First-principles data

N<sub>O</sub> in Cu<sub>2</sub>O in Pn-3m, No. 224 was studied in DFT-r2SCAN (remark: this charge state isn't settled), where its nearest-neighbour N–Cu distance, charge state +1 equals 1.80 Å and its N displacement from the ideal lattice site, charge state +1 equals 0.04 Å.